DFT results

With r2SCAN-D4//ωB97X-D3(BJ), we obtain for the W(CO)3 + NH3 dissociation channel of the isolated W(CO)3(NH3) molecule (remark: not checked against measurements) a BDE(0 K) of 1.62 eV.

With HSE06 ΔSCF on r2SCAN geometries, we obtain for a Zn atom (with a share of the trapped electrons; neighbours O at 1.95 and 2.27 Å; H at 1.75 Å; nearest metal Ga at 2.32 Å; 1.75 Å from the defect) at an O vacancy holding one H (charge -1; as H on metal; the missing O was bonded to 1 In and 2 Zn; nearest metals Zn at 1.9 Å, In at 2.4 Å, Zn at 2.8 Å, Ga at 3.2 Å and Ga at 3.4 Å) in low-density amorphous structure of InGaZnO4 at 5.24 grams per cubic centimetre (remark: not checked against measurements; a learned potential made the glass; metals trap two of the electrons, and in HSE06 such forms are almost never as stable as charge +1; without the cell's charged background, about 0.2 eV higher per unit of positive charge) a Zn 2p core-level shift (CLS) from the mean Zn binding energy in the pristine film of 0.26 eV.

With r2SCAN+rVV10, we obtain for trimethylamine adsorbed on methylated amorphous SiO2 (a model of SiOCH), with 2.8 Si-CH3 and 1.4 OH per nm² (1.45 nm² cell) (remark: one patch of a glass that a learned potential made; the slab may have a lower form) a minimum N(molecule)–H(surface) distance of 1.62 angstrom and a net molecular charge in the adsorbed state (Bader partitioning) of 0.09 e.

With ωB97M-V//ωB97X-D3(BJ), we obtain for the gas-phase dissociation SiH3(NEt2)⁺ → SiH2(NEt2) + H⁺ (remark: not checked against measurements) a reaction energy for dissociation at 0 K of 9.39 eV.

With r2SCAN on HSE06 geometries, we obtain for a complex of a substitutional germanium impurity at the silicon site and hydrogen at an interstitial site in 4H-carborundum (4H polytype, charge 0, spin 1/2, on the quasi-cubic site of Si, about Cs symmetry, nucleus: Si with 4 C at 1.88 to 1.89 Å, 3.95 Å from the atom with the most spin) (remark: this charge is never the stable one) a spin-up minus spin-down electron count in the atom's Voronoi cell of 0.018 electrons.

Calculations on H interstitial near the amorphous HfO2/amorphous SiO2 interface (z = 0.5 Å into a-SiO2 (z = 0 at interface 2), nearest bonded atoms 1 O at q = +1 and 1 Si at q = -1) with hybrid DFT (HSE06) (remark: one site in one model; this method missed its lab check) yield a (+1/-1) charge transition level above the VBM of amorphous HfO2 of 4.07 eV, an EC − Et (+1/-1, a-HfO2) of 1.49 eV, a (+1/-1) charge transition level above the VBM of amorphous SiO2 of 4.54 eV and an EC − Et (+1/-1, a-SiO2) of 2.93 eV.

With r2SCAN+rVV10//rev-vdW-DF2, we obtain for Mo(N(CH3)2)4 adsorbed on Mo(110) precovered with 4.6 O per nm² (A = 1.75 nm²) (remark: the same calculation in rev-vdW-DF2 missed its lab check on clean surfaces; an adsorbed state may be short-lived) a change in E_ads with respect to the pristine surface (positive = less strongly bound) of 0.39 eV.

With transition-state theory on optB88-vdW//r2SCAN+rVV10, we obtain for dicarbonyl(methylcyclopentadienyl)(nitrosyl)molybdenum adsorbed on a full inhibitor layer of (dimethylamino)trimethylsilane (bound by SiMe3(NMe2) + H* → SiC3H9* + C2H7N; 2.7 per nm²) on non-crystalline Al2O3 with 7.2 surface OH groups per square nanometer (supercell area of 1.11 nm²) (remark: not checked against measurements; one patch of a glass that a learned potential made; the slab has a lower form; with estimated vibrations) a kB T² d ln k_des/dT for molecular desorption at 250 °C of 0.83 eV, a decadic logarithm of the molecular desorption rate constant in s⁻¹ at 150 °C of 8.0, a decadic logarithm of the molecular desorption rate constant in s⁻¹ at 250 °C of 9.9 and a decadic logarithm of the molecular desorption rate constant in s⁻¹ at 350 °C of 11.2.

With HSE06 on r2SCAN geometries, we obtain for a Zn atom (bonded to 4 O; 3.18 Å from the defect) at an O vacancy holding one H (charge -1; as H on metal; the missing O was bonded to 1 In, 1 Ga and 1 Zn; nearest metals Zn at 1.5 Å, Ga at 1.6 Å, In at 2.4 Å, Ga at 3.1 Å and Zn at 3.3 Å) in In-Ga-Zn oxide (amorphous, 1:3:2 metal atomic ratio) (remark: such values missed their lab check; a learned potential made the glass; the structure isn't a minimum in HSE06; metals trap two of the electrons, and in HSE06 such forms are almost never as stable as charge +1) a ⁶⁷Zn NQCC (C_Q) of 20.4 MHz.

With DFT (r2SCAN), we obtain for O on N's site at the I2 stacking fault on (0001) in InN [P63mc] (charge +1) (remark: not checked against measurements) a dopant segregation energy at the site closest to the fault plane, taken from the side of the polar fault with the lower dopant energy, negative values meaning segregation is favored of 0.086 eV and a minimum segregation energy over sites near the planar fault, for the side of the polar fault on which the defect has the lower energy, negative if bound to the fault of 0.000 eV.

With B2GP-PLYP-D3(BJ)//ωB97X-D3(BJ), we obtain for the gas-phase electron-impact dissociative ionization e + Ni(CO)(PH3) → Ni(CO)⁺ + PH3 + 2e (remark: not checked against measurements; the double hybrid and the other functionals disagree) a reaction threshold energy from thermochemistry at 0 K of 10.36 eV.

With PBEsol ΔSCF on r2SCAN+rVV10 geometries, we obtain for a Cl atom (bonded to Mo, and to 3 Co of the surface; one of 2 alike) of intact adsorbed MoCl5 on bare Co(0001) surface (surface coverage 1.19 nm⁻²) (remark: not checked against measurements; at best metastable, as a reacted form is lower) a Cl 2p3/2 core-electron binding energy shift (ΔCEBE) relative to Cl bound to H in an isolated HCl molecule once the adsorbate-free substrate's work function is added of -3.26 eV.